DFT results

Q: What does PBEsol give for the (10-10) surface of epsilon-tantalum nitride [P-62m, #189] (10.5 Å film)?
A: The surface energy is 3.71 J/m².

Q: What does MACE-MPA-0 (machine-learned potential) give for the (1 0 0) surface of GeSc2Te4 [I-4m2, #119] (5.8 Å film)?
A: The surface energy is 0.13 J/m².

Q: What does LDA give for the (11-20) surface of AlGaInSb3 [P3m1, #156] (6.6 Å film) (remark: doubtful: it includes the strain energy of another functional's geometry)?
A: The surface energy is 0.65 J/m².

Q: What does TPSS give for the (0 1 0) surface of Zn2MgSe3 [Imm2, #44] (6.1 Å film) (remark: doubtful: it includes the strain energy of another functional's geometry)?
A: The surface energy is 0.33 J/m².

Q: What does PBE give for the (1 1 0) surface of chalcopyrite magnesium silicon nitride (11.4 Å film) (remark: doubtful: it includes the strain energy of another functional's geometry)?
A: The surface energy is 2.04 J/m².

Q: What does PET-OMAD-S (machine-learned potential) give for the (1 0 0) surface of MoPt2-type Ni2V (5.1 Å film)?
A: The surface energy is 2.96 J/m².

Task: estimate the MACE-MPA-0 (machine-learned potential) result for the (1 0 0) surface of NiCoFe [C2/m, #12] (11.9 Å film).
Answer: surface energy 1.92 J/m²

Task: estimate the LDA result for the (001) surface of ZrPtSi [Pnma] (11.3 Å film) (remark: doubtful: it includes the strain energy of another functional's geometry).
Answer: surface energy 2.87 J/m²

Task: estimate the PET-OMat-S (machine-learned potential) result for the (11-20) surface of lanthanum yttrium oxide (LaYO3) [P3m1, #156] (7.6 Å film).
Answer: surface energy 0.98 J/m²

Task: estimate the vdW-DF2 result for the (110) surface of chalcopyrite CuGaSe2 [I-42d] (5.9 Å film) (remark: doubtful: it includes the strain energy of another functional's geometry).
Answer: surface energy 0.42 J/m²

Task: estimate the LDA result for the (1 1 0) surface of NiFe3B2 [Fmm2, #42] (7.0 Å film).
Answer: surface energy 3.18 J/m²

Task: estimate the LDA result for the (1 1 0) surface of gallium phosphide (GaP) (7.8 Å film).
Answer: surface energy 1.00 J/m²
Measurements on it find a surface energy of 1.9 J/m² (zinc-blende, (110) face).